First-principles data

Formula & System & Method & Remark & Result \\
\hline
W-site Hf paired with a neighbouring Se vacancy in free-standing ML 2H-WSe$_2$ & - & HSE06 hybrid DFT & such sites, shapes and spins missed their lab check & Bader charge of Hf for the defect in charge state -1 1.78 e; total spin magnetisation (q = -2) 0.0 μB; nearest-neighbor distance of the Hf atom (to Se) in the -2 charge state 2.62 angstrom; Bader charge of Hf for the defect in charge state -2 1.78 e \\
reconstructed clean β-Ga$_2$O$_3$(010) surface after adsorption of 2.9 H/nm² & removal of one surface atom as H2O(g), 1.37 nm² cell & r2SCAN+rVV10 & not checked against measurements; a rebuilt layer, which a real surface needn't reach; an upper bound & E$_{removal}$ (easiest site found, any ligands from the surface) 2.69 eV \\